Computed values

[HISS] PdGe2 (space group Cmce, No. 64), on the lattice of CoGe2: density of states within about 0.4 eV of the Fermi energy = 0.243 states/eV per atom
[r2SCAN] MoIr (space group Pnma, No. 62): density of states within about 0.4 eV of the Fermi energy = 0.755 states/eV per atom, relative total energy (Pmma phase taken as zero) = 41.24 meV per atom
[GFN1-xTB (tight binding)] ordered NbSe0.75S1.25 (space group P3m1, No. 156) (remark: doubtful: it relaxed to a cell whose proportions differ from the given one's by over 8%): density of states within about 0.4 eV of the Fermi energy = 1.005 states/eV per atom
[vdW-DF2] InCuS (space group R-3m) (remark: doubtful: the average over energy may be far from the value at the Fermi level itself, and can even change the other way): density of states within about 0.4 eV of the Fermi energy = 0.275 states/eV per atom
[AM05] Nb10Pb7 (space group P-31m, No. 162), -2.4% biaxial strain in the (0001) plane: density of states within about 0.4 eV of the Fermi energy = 0.701 states/eV per atom
[LDA] IrTl2AsO8 (space group Cmmm, No. 65): density of states within about 0.4 eV of the Fermi energy = 0.346 states/eV per atom
[AM05] TaWN2 (space group P-3m1, No. 164): density of states within about 0.4 eV of the Fermi energy = 0.355 states/eV per atom
[r2SCAN] TaNb11 (space group Immm): density of states within about 0.4 eV of the Fermi energy = 1.387 states/eV per atom